DFT results

- H interstitial in amorphous In-W-O (In:W = 5:1), structure 3, 165 atoms per cell: HSE06 (remark: a learned potential made the glass; the activation energy is too high, to judge by measurements on In-Ga-Zn oxides) macroscopic migration barrier, highest saddle on the easiest long-range path minus deepest-site energy, q = +1 1.23 eV
- interstitial H in amorphous In-Ga-Mg-O with an In:Ga:Mg atomic ratio of 1:1:1, sample average: r2SCAN (remark: a learned potential made the glass; the activation energy is too high, to judge by measurements on In-Ga-Zn oxides) macroscopic migration barrier, highest saddle on the easiest long-range path minus deepest-site energy, q = +1 1.44 eV
- interstitial H in amorphous In2O3 (in cells of 150 atoms), structure 4, 150 atoms per cell: HSE06 (relaxed in HSE06) (remark: a learned potential made the glass; the activation energy is too high, to judge by measurements on In-Ga-Zn oxides) macroscopic migration barrier, highest saddle on the easiest long-range path minus deepest-site energy, q = +1 1.34 eV
- H interstitial in amorphous In-Hf-O (In:Hf = 5:1), structure 3, 155 atoms per cell: HSE06 (remark: a learned potential made the glass; the activation energy is too high, to judge by measurements on In-Ga-Zn oxides) macroscopic migration barrier, highest saddle on the easiest long-range path minus deepest-site energy, q = +1 1.26 eV
- H interstitial in amorphous In-Zn-O (In:Zn = 1:2), structure 7, 156 atoms per cell: DD-PBE0 (remark: a learned potential made the glass; the activation energy is too high, to judge by measurements; corrected for the glass's own relaxation) macroscopic migration barrier, highest saddle on the easiest long-range path minus deepest-site energy, q = +1 1.00 eV
- H interstitial in amorphous Ga-Zn-O (Ga:Zn = 2:1), structure 7, 168 atoms per cell: HSE06 (remark: a learned potential made the glass; the activation energy is too high, to judge by measurements) macroscopic migration barrier, highest saddle on the easiest long-range path minus deepest-site energy, q = +1 1.05 eV
- interstitial H in amorphous In-Si-Zn oxide (In:Si:Zn = 3:1:2), mean over samples: HISS (remark: a learned potential made the glass; the activation energy is too high, to judge by measurements on In-Ga-Zn oxides) macroscopic migration barrier, highest saddle on the easiest long-range path minus deepest-site energy, q = +1 1.32 eV
- interstitial H in amorphous In-Sn-Zn oxide (In:Sn:Zn = 3:1:2), mean over samples: DD-PBE0 (remark: a learned potential made the glass; the activation energy is too high, to judge by measurements on In-Ga-Zn oxides) macroscopic migration barrier, highest saddle on the easiest long-range path minus deepest-site energy, q = +1 1.19 eV
- H interstitial in amorphous InGaZnO4, structure 5, 168 atoms per cell: HISS (remark: a learned potential made the glass; the activation energy is too high, to judge by measurements) macroscopic migration barrier, highest saddle on the easiest long-range path minus deepest-site energy, q = +1 1.21 eV
- interstitial hydrogen in amorphous indium–gallium–tin–zinc oxide, In:Ga:Sn:Zn = 2:1:1:2, sample average: HSE06 (relaxed in HSE06) (remark: a learned potential made the glass; the activation energy is too high, to judge by measurements on In-Ga-Zn oxides) macroscopic migration barrier, highest saddle on the easiest long-range path minus deepest-site energy, q = +1 1.38 eV
- interstitial H in amorphous In-Hf-Zn-O with an In:Hf:Zn atomic ratio of 3:1:2, structure 4, 145 atoms per cell: HSE06 (remark: a learned potential made the glass; the activation energy is too high, to judge by measurements on In-Ga-Zn oxides) macroscopic migration barrier, highest saddle on the easiest long-range path minus deepest-site energy, q = +1 1.26 eV
- interstitial H in amorphous In-Ga-Zn oxide (In:Ga:Zn = 2:2:1), 168-atom sample no. 7: r2SCAN (remark: a learned potential made the glass; the activation energy is too high, to judge by measurements) macroscopic migration barrier, highest saddle on the easiest long-range path minus deepest-site energy, q = +1 1.11 eV